Computed values

HSE06 gives Mg on Si's site in beta-Si3N4 (P63/m) (charge 0, spin 1, about Cs symmetry, nucleus: N with 2 Si at 1.73 Å and 1 Mg at 2.02 Å, 3.09 Å from the atom with the most spin) a ¹⁴N principal hyperfine coupling constant (smallest in magnitude) of -6.19 MHz, a ¹⁴N A-tensor eigenvalue of intermediate magnitude of -6.40 MHz, a ¹⁴N HFC tensor principal value of greatest magnitude of 44.2 MHz and a core spin-polarisation contribution to the ¹⁴N Fermi contact term of -16.6 MHz.